Task: estimate the HSE06 result for Y7Mn8SbTe8O48 (P-1).
Answer: formation enthalpy -1.97 eV/atom

Task: estimate the r²SCAN+rVV10 result for KBa2I5 (P21/c).
Answer: formation enthalpy -1.99 eV/atom

Task: estimate the r²SCAN+rVV10 result for Ag4Sn (I4/m).
Answer: formation enthalpy 0.01 eV/atom

Task: estimate the r2SCAN result for Ca3In2O6 (Pmc21).
Answer: formation enthalpy -2.58 eV/atom

Q: What does r2SCAN give for ZrBi (P63/mmc)?
A: The formation enthalpy is -0.39 eV/atom.

Q: What does r2SCAN give for Hf3Cu2Ga3 (Cmcm)?
A: The formation enthalpy is -0.47 eV/atom.

Q: What does r²SCAN+rVV10 give for KNaNdNbO5 (P4/nmm)?
A: The formation enthalpy is -2.94 eV/atom.

Task: estimate the r²SCAN+rVV10 result for Sr8Bi5Cl (I-4).
Answer: formation enthalpy -1.32 eV/atom

Task: estimate the r2SCAN result for Ti3N2 (R-3c).
Answer: formation enthalpy -1.63 eV/atom

Q: What does r2SCAN give for MgSiO3 post-perovskite (Cmcm)?
A: The formation enthalpy is -2.82 eV/atom.
As measured, MgSiO3 (enstatite, Pbca) has a formation enthalpy of -1548.9 kJ/mol (298 K).

Task: estimate the r2SCAN result for ordered In0.75Al0.25N (Cm).
Answer: formation enthalpy -0.41 eV/atom

Q: What does r2SCAN give for KAu3In4 (Pnma)?
A: The formation enthalpy is -0.29 eV/atom.

Task: estimate the r2SCAN result for LiAlTiO4 (Imma).
Answer: formation enthalpy -3.11 eV/atom

Task: estimate the r2SCAN result for La7InNb24O72 (P1).
Answer: formation enthalpy -3.05 eV/atom

Q: What does r2SCAN give for Heusler LiNi2Sn?
A: The formation enthalpy is -0.22 eV/atom.

Task: estimate the HSE06 result for Ca2MnGe2O7 (P-421m).
Answer: formation enthalpy -2.27 eV/atom

Task: estimate the r2SCAN result for MnIn24Si23O72 (P312).
Answer: formation enthalpy -2.35 eV/atom

Task: estimate the r²SCAN+U result for trirutile nickel tantalate.
Answer: formation enthalpy -2.79 eV/atom

Task: estimate the r2SCAN result for LiMn2Al8 (Cm).
Answer: formation enthalpy -0.16 eV/atom

Task: estimate the HSE06 result for La12In20O47Te (P1).
Answer: formation enthalpy -2.26 eV/atom

Q: What does HSE06+D3 give for ordered Mg0.25Hg0.25Cd0.5S (I-42m)?
A: The formation enthalpy is -0.83 eV/atom.

Task: estimate the r2SCAN result for Mn3B2 (P4/mbm).
Answer: formation enthalpy -0.30 eV/atom

Task: estimate the r2SCAN result for SrCu5P3 (Cmcm).
Answer: formation enthalpy -0.42 eV/atom

Q: What does rev-vdW-DF2 give for AgSbTe (C2/m)?
A: The formation enthalpy is 0.07 eV/atom.

Task: estimate the r2SCAN result for CeFe2Si2 (I4/mmm).
Answer: formation enthalpy -0.51 eV/atom

Task: estimate the r2SCAN result for TiV2S3 (Pnma) (spin-unpolarized).
Answer: formation enthalpy -1.23 eV/atom

Q: What does r²SCAN+U+rVV10 give for Na2Mn(SO4)2 (C2/c)?
A: The formation enthalpy is -1.95 eV/atom.
When Na2Mn(SO4)2 (phase not stated) is measured, the formation enthalpy is -1.953 eV/atom (298 K).

Task: estimate the r²SCAN+D4 result for Sb4SiTe7 (P-3m1).
Answer: formation enthalpy -0.06 eV/atom

Task: estimate the r2SCAN result for KAuCd3 (I4mm).
Answer: formation enthalpy -0.19 eV/atom

Task: estimate the r²SCAN+rVV10 result for wurtz-kesterite copper zinc silicon sulfide.
Answer: formation enthalpy -0.68 eV/atom

Task: estimate the HSE06 result for AgScO2 (P63/mmc).
Answer: formation enthalpy -2.39 eV/atom

Task: estimate the r2SCAN result for GdHg2Sn (P4/mmm).
Answer: formation enthalpy -0.44 eV/atom